Simulation summary

Crystal, Symmetry, System, Theory, Remark, Result
alpha-Ga₂O₃, "R3̄c, no. 167", "Fe atom occupying a Ga lattice site, charge +2, 3 unpaired electrons, no free-carrier scattering, 1e20 defects/cm³, averaged over directions", HSE06 (partly with r²SCAN force constants) + T-matrix and Boltzmann transport, the same calculation in r2SCAN missed its lab check on dopants that give free carriers; leaves out scattering by the defect's spin or reorientation, lattice thermal conductivity at 300 K with defect scattering from the mass difference only 14.6 W/(m K)
zinc-blende SiC, -, "I atom occupying a C lattice site, charge +1, no free-carrier scattering, 1e20 defects/cm³", HSE06 (partly with r²SCAN force constants) + T-matrix and Boltzmann transport, "the same calculation in r2SCAN missed its lab check on dopants that give free carriers; the defect's scattering is probably a little low; may not be converged in the phonon mesh; from a small supercell, whose images affect the defect strongly", phonon thermal conductivity at 300 K with mean free paths limited to 20 nm by boundary scattering 29.7 W/(m K); phonon thermal conductivity at 300 K with mean free paths limited to 100 nm by boundary scattering 63.5 W/(m K); phonon thermal conductivity at 300 K with mean free paths limited to 1000 nm by boundary scattering 97.4 W/(m K)
zinc oxide (ZnO), -, "Sb atom occupying a Zn lattice site, charge +2, 1 unpaired electron, no free-carrier scattering, 1e20 defects/cm³, averaged over directions", PBEsol (partly with r²SCAN force constants) + T-matrix and Boltzmann transport, the same calculation in r2SCAN missed its lab check on dopants that give free carriers; leaves out scattering by the defect's spin or reorientation, lattice thermal conductivity at 300 K with defect scattering from the mass difference only 38.5 W/(m K)
gallium nitride (GaN), -, "Re atom occupying a Ga lattice site, charge +2, 2 unpaired electrons, no free-carrier scattering, 1e20 defects/cm³, averaged over directions", PBEsol (partly with r²SCAN force constants) + T-matrix and Boltzmann transport, "the same calculation in r2SCAN missed its lab check on dopants that give free carriers; the defect's scattering is probably a little low; leaves out scattering by the defect's spin or reorientation; from a small supercell, whose images affect the defect strongly", phonon thermal conductivity at 300 K with mean free paths limited to 20 nm by boundary scattering 14.5 W/(m K); phonon thermal conductivity at 300 K with mean free paths limited to 100 nm by boundary scattering 28.1 W/(m K); phonon thermal conductivity at 300 K with mean free paths limited to 1000 nm by boundary scattering 46.2 W/(m K)
beta-Si₃N₄, -, "Cd atom occupying a Si lattice site, charge -2, no free-carrier scattering, 1e20 defects/cm³", HSE06 (partly with r²SCAN force constants) + T-matrix and Boltzmann transport, the same calculation in r2SCAN missed its lab check on dopants that give free carriers; the defect's scattering is probably a little low; this method makes the pure crystal's conductivity far too high, "κL (⊥ c, 300 K) 43.1 W/(m K); lattice thermal conductivity along the c axis at 300 K 76.4 W/(m K)"
indium arsenide (InAs), -, "Cr atom occupying an In lattice site, charge +1, 2 unpaired electrons, no free-carrier scattering, 1e20 defects/cm³", HSE06 (partly with r²SCAN force constants) + T-matrix and Boltzmann transport, the same calculation in r2SCAN missed its lab check on dopants that give free carriers; the defect's scattering is probably a little low; leaves out scattering by the defect's spin or reorientation, phonon thermal conductivity at 300 K with defect-induced force-constant changes but no mass difference 18.1 W/(m K)
zinc telluride (ZnTe), -, "Mg atom occupying a Zn lattice site, neutral, 1e20 defects/cm³", HSE06 (partly with r²SCAN force constants) + T-matrix and Boltzmann transport, the same calculation in r2SCAN missed its lab check; the change in the bonds probably reaches beyond the atoms calculated, phonon thermal conductivity at 300 K with mean free paths limited to 20 nm by boundary scattering 2.83 W/(m K); phonon thermal conductivity at 300 K with mean free paths limited to 100 nm by boundary scattering 5.95 W/(m K); phonon thermal conductivity at 300 K with mean free paths limited to 1000 nm by boundary scattering 11.5 W/(m K)
zinc indium gallium oxide (ZnInGaO₄), "R3m, no. 160", "Ce atom occupying a Zn lattice site, ordered model, charge +2, no free-carrier scattering, 1e20 defects/cm³", r²SCAN + T-matrix and Boltzmann transport, "this method missed its lab check on dopants that give free carriers; the defect's scattering is probably a little low; the real, disordered material conducts heat much less well", "κL (⊥ c, 300 K) 15.8 W/(m K); lattice thermal conductivity along the c axis at 300 K 10.3 W/(m K)"
aluminum nitride (AlN), -, "Ru atom occupying an Al lattice site, charge -2, 3 unpaired electrons, no free-carrier scattering, averaged over directions", PBEsol (partly with r²SCAN force constants) + T-matrix and Boltzmann transport, the same calculation in r2SCAN missed its lab check on dopants that give free carriers; the defect's scattering is probably a little low; leaves out scattering by the defect's spin or reorientation, "lattice thermal conductivity κL (300 K, 1e17 defects/cm³) 310 W/(m K); phononic thermal conductivity at 300 K with 1 × 10¹⁸ defects per cubic centimeter 295 W/(m K); kL (300 K, defect conc. 1e19 cm⁻³) 226 W/(m K); κ_latt(300 K) at a defect concentration of 1×10²⁰ cm⁻³ 96.9 W/(m K); kL (300 K, defect conc. 1e21 cm⁻³) 28.1 W/(m K)"